Computed values

Compound, Space group, Functional, Result
intermetallic YPt₃Ga₂, "P6₃/mmc, No. 194", r²SCAN, reflectance dip wavelength 470 nm; reflectivity at the dip 38 %
Eu(NH₃)₂(BH₄)₂, "Pbcn, No. 60", r2SCAN+rVV10, occupation n_2p per N atom 4.3; occupied N 2p band center relative to the valence band maximum -8.12 eV; occupation n_1s per H atom 0.7; occupied H 1s band center relative to the valence band maximum -7.75 eV; occupation n_5d per Eu atom 1.0; occupied Eu 5d band center relative to the valence band maximum -6.80 eV
CsAtCl6, R-3m, r2SCAN+rVV10 shifted to the HSE06 gap, absorption threshold for vertical transitions at α = 1 μm⁻¹ 3.50 eV; calculated absorption onset energy minus bandgap 0.04 eV; absorption threshold for vertical transitions at α = 10 μm⁻¹ 3.55 eV; α at 589 nm (direct transitions only) 0.00 per μm; limiting efficiency of a 0.5-micrometre-thick solar cell based on the direct absorption spectrum 1.2 %
Eu2VO4(SO4), I-4m2, r²SCAN, largest local spin moment inside an integration sphere 6.40 μ_B
intermetallic V₅Pd₄Pt, "P4/mmm, No. 123", r²SCAN, partial DOS of V 3d states at EF per eV and V atom 1.43; partial DOS of Pd 4d states at EF per eV and Pd atom 0.40; partial DOS of Pt 5d states at EF per eV and Pt atom 0.35
La₆Bi₃SbSe₂, "C2/m, No. 12", r2SCAN+rVV10, calculated electronic band gap 0.00 eV
ZnFe(PO₄)₂, "P2₁/m, No. 11", r2SCAN+U, partial DOS of Zn 3d states at EF per eV and Zn atom 0.19; partial DOS of Fe 3d states at EF per eV and Fe atom 0.19; partial DOS of P 3p states at EF per eV and P atom 0.005; partial DOS of O 2p states at EF per eV and O atom 0.31
Rb₂TaBr₄F₂, "C2/m, No. 12", r2SCAN+rVV10, splitting between the top valence band and the next same-spin band 2.07 eV
MoPd2Au2, P-3m1, r²SCAN, V/N 16.1 Å3/atom
intermetallic RuRhPd, "P4/nmm, No. 129", r²SCAN, Vzz at the Ru nucleus -1.32 ×10²¹ V/m²; ruthenium electric field gradient (EFG) asymmetry parameter 0.00; unsigned quadrupole coupling constant (QCC) of Ru 14.7 MHz; highest-frequency Ru NQR line 4.40 MHz; Vzz at the Rh nucleus 0.62 ×10²¹ V/m²; rhodium electric field gradient (EFG) asymmetry parameter 0.00
U2(C2O4)F6·2H2O, C2/c, HSE, calculated Eg^dir 3.48 eV
MgNiFe₄O₈ (magnesium nickel iron oxide), "R3m, No. 160", r2SCAN+U, occupation n_3d per Ni atom 8.2; occupied Ni 3d band center relative to the valence band maximum -2.57 eV; occupation n_3d per Fe atom 5.7; occupied Fe 3d band center relative to the valence band maximum -5.98 eV; occupation n_2p per O atom 5.2; occupied O 2p band center relative to the valence band maximum -3.19 eV